Simulation summary

* AuPdTi [I4mm, no. 107]: r2SCAN+SOC enthalpy of formation -0.7 eV atom⁻¹
* Fe2Co3Ge [P-3m1], (10-10) surface, 10.3 Å film: HSE06 (remark: doubtful: it includes the strain energy of another functional's geometry) surface energy per unit area 2.4 J/m^2
* face-centered cubic cobalt, Cd_Co center, 1 in every 27 substituted: HSE06 (remark: doubtful: it includes the strain energy of another functional's geometry) substitutional energy 1.3 eV
* Ga2Se2Te [I4_1md, no. 109], Sb_Te center, 1 in every 6 substituted: PBEsol substitutional energy 1.2 eV
* GeIrTi [P-6m2, no. 187]: r2SCAN near-Fermi-level density of states (DOS, window half-width ≈ 0.4 eV) 0.615 states/eV per atom
* Cd2InNaS4 (1 0 0) surface [I-42m, no. 121], 9.0-Å-thick slab: HISS (remark: doubtful: it includes the strain energy of another functional's geometry) surface energy per unit area 0.6 J/m^2
* GePb3Se4 [C2/m, no. 12]: HSE06 computed band gap 0.4 eV
* ZrOTe [P4/nmm], sheet, 2 layers: rVV10 ionisation energy 5.3 eV
* AlC2Hf4Te [P-6m2, no. 187], neutral Al_Hf center (site 1 of 2), 32 atoms per supercell: MGGAC near-Fermi-level density of states (DOS, window half-width ≈ 0.4 eV) 0.274 states/eV per atom
* AmOCl (americium oxychloride) [P4/nmm, no. 129], (1 0 1) facet, 13.6-Å-thick slab: HSE06 (remark: doubtful: it includes the strain energy of another functional's geometry) surface energy per unit area 0.7 J/m^2
* RbSbSr (1 0 0) surface [P4/nmm, no. 129], 14.0-Å-thick slab: PBEsol computed smallest direct gap 0.874 eV
* Mo6Nb5Ta (0 0 1) surface [Immm, no. 71], 13.5-Å-thick slab: MACE-MPA-0 (machine-learned potential) surface energy per unit area 2.5 J/m^2
* Zr4FeAg, (110) film, about 9 Å thick: BEEF-vdW near-Fermi-level density of states (DOS, window half-width ≈ 0.2 eV) 1.022 states/eV per atom
* Pd9GaSn2 [I4mm], neutral Sn vacancy (site 2 of 2), 24-atom cell, from the pure elements: PBEsol E_form 3.5 eV
* Si6V2W [C222, no. 21], neutral Vac_W center, 36 atoms per supercell: PBEsol near-Fermi-level density of states (DOS, window half-width ≈ 0.4 eV) 0.408 states/eV per atom
* Mo3Se7TeV [P3m1, no. 156], Sb_Se center (site 4 of 7), 1 in every 21 substituted: LDA near-Fermi-level density of states (DOS, window half-width ≈ 0.4 eV) 0.327 states/eV per atom, spin polarisation in the vicinity of the Fermi level -0.61 %, total spin moment per cell 2.422 μ_B, maximum local spin moment 0.867 μ_B